Simulation summary

[r2SCAN molecular dynamics] Br-terminated Si(100)-(2×1) (one Br per dimer atom), one impact of a neutral 50 eV Ar atom, incident at 75° from the normal, on a line that passes 1.68 Å from Br 2.1 Å above the top and 0.29 Å from Br 2.1 Å above the top, slab at 0 K, depths below the host's highest atom, negative above it (remark: one trajectory, not a mean): increase in potential energy at t = 0.8 fs = -0.02 eV, increase in potential energy at t = 5 fs = -0.02 eV, increase in potential energy at t = 9.2 fs = -0.01 eV, increase in potential energy at t = 13.4 fs = -0.01 eV, increase in potential energy at t = 17.6 fs = 0.01 eV, increase in potential energy at t = 21.7 fs = 0.18 eV
[r2SCAN molecular dynamics] Cl-modified Cu(111) (4.6 Cl nm⁻² added to the bare surface), recoil ejection of CuCl from the surface, kick along the outward normal to the group CuCl as a whole with ligands that it shared with its neighbours, which has 9 Cu-Cu and 2 Cl-Cu bonds to the surface and whose Cu lies 1.82 Å below the highest atom, 0.66 nm² cell at 0 K, one trajectory after a recoil of 5.135 eV: increase in potential energy at t = 16.71 fs = 0.57 eV, increase in potential energy at t = 34.4 fs = 1.26 eV, increase in potential energy at t = 56.17 fs = 2.10 eV, increase in potential energy at t = 79.01 fs = 2.92 eV, increase in potential energy at t = 106.93 fs = 3.73 eV, increase in potential energy at t = 142.66 fs = 4.05 eV
[r2SCAN molecular dynamics] graphite cut parallel to the (0001) plane, one impact of a neutral 14 eV Ar atom, incidence angle 45° from the surface normal, impact parameters 1.42 and 0.43 Å to two top-layer C atoms, slab at 0 K, depth measured from the topmost host atom, positive inward (remark: one trajectory, not a mean): increase in potential energy at t = 161.5 fs = 2.68 eV
[r2SCAN molecular dynamics] bare GaN(10-10), recoil ejection of N from the surface, kick 50° from the outward normal at a random open azimuth to the N atom, which has 3 N-Ga bonds to the surface and is outermost, 0.99 nm² cell at 0 K, one trajectory after a recoil of 8.592 eV: increase in potential energy at t = 7.93 fs = 2.45 eV, increase in potential energy at t = 15.35 fs = 4.39 eV, increase in potential energy at t = 25.76 fs = 5.63 eV, increase in potential energy at t = 36.53 fs = 6.02 eV, increase in potential energy at t = 52 fs = 6.25 eV, increase in potential energy at t = 69.11 fs = 6.48 eV